Simulation summary

OH-terminated amorphous SiO₂ (4.1 OH nm⁻²), acetylacetone (enol) adsorbed, 1.45 nm² cell | ωB97M-V//r2SCAN+rVV10 (remark: not checked against measurements; one patch of a glass that a learned potential made; the slab has a lower form) | non-dissociative adsorption energy (negative if bound) -1.15 eV
amorphous HfO2 with 6.7 OH per nm², bis(cyclopentadienyl)dimethylhafnium adsorbed on a full inhibitor layer of trimethoxy(propyl)silane (bound by Si(nPr)(OMe)3 + H* → SiC5H13O2* + CH4O; 2.5 per nm²), less one molecule per cell,, 1.19 nm² cell | optB88-vdW//r2SCAN+rVV10 (remark: not checked against measurements; one patch of a glass that a learned potential made) | non-dissociative adsorption energy (negative if bound) -1.27 eV
beta-Si₃N₄ (0001) with 6.0 OH and 6.0 NH groups per nm², pyridine adsorbed, 1.50 nm² cell | HSE06-D3(BJ)//r2SCAN+rVV10 (remark: not checked against measurements; the slab has a lower form) | non-dissociative adsorption energy (negative if bound) -0.83 eV
bare W(110), tetrakis(dimethylamido)hafnium adsorbed on a full inhibitor layer of trimethoxy(propyl)silane (bound by Si(nPr)(OMe)3 → SiC5H13O2* + CH2O* + ½ H2; 2.0 per nm²), 1.48 nm² cell | r2SCAN+rVV10 (remark: not checked against measurements; the inhibitors move aside, over an unknown barrier) | non-dissociative adsorption energy (negative if bound) -0.89 eV